1. bixbyite In2O3, sodium on the indium site, on the In site with 6 O neighbours at a mean 2.18 Å, net spin 1 μB at charge -1 and 0 μB at charge -2: DD-r2SCAN (remark: one charge is never the lowest (negative U); the carrier changes its orbital on the way; such barriers missed their lab check, and real ones can be far lower) classical e⁻ capture barrier (CCD curve crossing, q_initial = -1) 0.05 eV, Marcus-theory energy barrier to electron capture, initial charge -1 0.10 eV
2. amorphous In-Zn oxide (In:Zn = 2:1), Zn atom (bonded to 4 O at 1.89 to 2.10 Å), defect-free, quenched sample 6: LAK on r2SCAN geometries (remark: such values missed their lab check; a learned potential made the glass) ⁶⁷Zn quadrupole coupling constant (C_Q) -26.6 MHz
3. K interstitial near the SiO2/Si3N4 interface, 2.6 Å into the amorphous SiO2 from interface 2, bonded to 7 O at charge +1: hybrid DFT (HSE06) (remark: one site in one model; shallow levels aren't counted) stable charge state q for any EF in the a-Si3N4 gap 1 e
4. the gas-phase protolysis SiBr3I + HI → SiBr2I2 + HBr: CCSD(T)//ωB97X-D3(BJ) ΔH_rxn at 298 K 8.9 kJ/mol
5. wurtzite GaN alloyed with In at 16.7% of the cation sites, (0001) film at +1% biaxial strain, one quasi-random Ga40In8N48 cell, uniform polarization reversal through the layered hexagonal structure: HSE06 on r2SCAN+rVV10 geometries (remark: not checked against measurements) polarisation switching barrier 506.8 meV per formula unit
6. EtSH adsorbed on α-quartz SiO2(0001) with 9.7 F per nm², coverage 0.70 per nm², intact: ωB97M-V//r2SCAN+rVV10 (remark: not checked against measurements) E_ads (negative for stable adsorption) -0.30 eV
7. cubic Ni3Si [Pm-3m], I at a vacancy trap on the Ni sublattice, I next to 11 Ni and 1 Si, one Si atom moved from its own site to a site of Ni, including the vacancy's formation, I taken from HI with release of H2, removed Ni referred to the pure element: r2SCAN+rVV10 on rescaled r2SCAN geometries (remark: not checked against measurements) solution energy E_sol excluding zero-point energy 4.93 eV, energy of dissolution (r2SCAN ZPVE included) 4.95 eV
8. amorphous oxide of Ga and Zn in the atomic ratio 5:1, O atom (bonded to 3 Ga; 2.77 Å from the defect) at an O vacancy holding one H (charge +1; as H on metal; the missing O was bonded to 3 Ga; nearest metals Ga at 1.9 Å, Ga at 2.0 Å, Ga at 2.1 Å, Ga at 3.0 Å and Ga at 3.5 Å): DFT (r2SCAN) (remark: such values missed their lab check; a learned potential made the glass) electric quadrupole coupling constant C_Q of the O-17 nucleus 5.15 MHz, ηQ 0.19
9. the reaction CH3OH* + O* → CH3O* + OH* on Ru(0001) precovered with 5.9 O per nm², 1.02 nm² cell: RPBE//rev-vdW-DF2 Ea relative to separately adsorbed reactants 0.44 eV, reverse reaction barrier with respect to separately adsorbed products 0.00 eV, TS energy shift, covered minus clean surface, gas-referenced 0.40 eV
10. alpha-Al2O3, carbon on the oxygen site next to magnesium on the aluminum site, charge -1, spin 1, about C1 symmetry, nucleus: Mg with 5 O at 1.93 to 2.17 Å and 1 C at 2.20 Å, part of the defect, 2.2 Å from the atom with the most spin: PBEsol on HSE06 geometries ²⁵Mg NQCC 4.94 MHz, net spin within the atom's Voronoi cell 0.056 electrons
11. amorphous Ga-Zn oxide (Ga:Zn = 2:1), O atom (bonded to 1 Ga and 2 Zn; 3.98 Å from the defect) at interstitial H (charge +1; as a hydroxyl; nearest metals Ga at 2.4 Å, Zn at 2.5 Å, Ga at 2.5 Å, Ga at 2.6 Å and Zn at 3.3 Å): LAK on r2SCAN geometries (remark: such values missed their lab check; a learned potential made the glass) electric quadrupole coupling constant C_Q of the O-17 nucleus 5.26 MHz
12. ZnSe, silver on the zinc site, net spin 1 μB at charge 0 and 0 μB at charge -1: DFT (r2SCAN) (remark: such values missed their lab check) structural relaxation energy of the q = 0 state from the atomic positions of the q = -1 state 0.10 eV, Huang-Rhys parameter for charge state 0, from the relaxed geometry of charge state -1 5.2, effective phonon frequency ħΩ for charge state 0 in the 0/-1 configuration coordinate diagram 12 meV, structural relaxation energy of the q = -1 state from the atomic positions of the q = 0 state 0.12 eV, Huang-Rhys parameter for charge state -1, from the relaxed geometry of charge state 0 6.1, effective phonon frequency ħΩ for charge state -1 in the 0/-1 configuration coordinate diagram 13 meV